According to r2SCAN, Cs2BaPb2Te4 [C2/m] (+1.2% shear strain between [001] and [010]) has a theoretical bandgap energy of 1.1 eV.

According to PBEsol, monoclinic Au2MgS2Se2Si [C2, no. 5] has a shear sound speed (polycrystalline) of 1.489 km s⁻¹ and a Debye temperature from elastic constants of 175.9 K.

According to r2SCAN+rVV10, monoclinic GePdTe3 [C2/m, no. 12] has a strong-absorption edge at α = 10 × 10⁴ cm⁻¹ of 1.333 eV, a 589 nm reflectivity of 47.75 %, an index of refraction n for 589 nm light of 3.614, a 589 nm extinction coefficient of 2.526, an index of refraction n for 193 nm light of 1.566 and a 193 nm extinction coefficient of 1.954.

At the PBEsol+D3 level, monoclinic CdMg2O4Zn [Pm, no. 6] shows a ΔH_f of -2.0 eV atom⁻¹.

According to PBEsol, Na2FeC5N6H4O3 [Pnnm] (-1% biaxial strain in the (001) plane) (remark: doubtful) has a hole eff. mass (directional harmonic avg.) of 5.354 m₀.

According to rVV10, triclinic Al2C6Cl10N2S4 [P-1, no. 2] has a hole eff. mass (directional harmonic avg.) of 2.660 m₀.

According to HSE06, tetragonal MnSn2 [I4/mcm, no. 140] (+2.4% biaxial strain in the (110) plane) has a theoretical bandgap energy of 0.0 eV.

At the LDA level, orthorhombic CuMgSn2 [Cmcm, no. 63] shows an electronic density of states near the Fermi level (within about 0.2 eV) of 0.372 states/eV per atom.